Computed values

We ran GGA-PBE on Mg2Zn3O5 (R-3m) and found that its electron effective mass m* is 0.25 m_0.
We ran GGA-PBEsol on MgZn4O5 (#160) ((0001) in-plane biaxial strain of -0.5%) and found that its electron effective mass m* is 0.18 m_0.